DFT results

formula, symmetry, theory, remark, result
MoInO4, Cmmm, MGGAC, doubtful, effective mass of electrons 1.51 m_e
Ag2NaInI4, P2/m, HSE06, -, calculated smallest direct gap 2.666 eV
Ga4P3As, Pmm2, GFN1-xTB (tight binding), without LO-TO splitting, maximum zone-center phonon frequency (no LO-TO splitting) 332 cm^-1
Mg2BiN, R-3m, r2SCAN, -, formation energy -0.62 eV per atom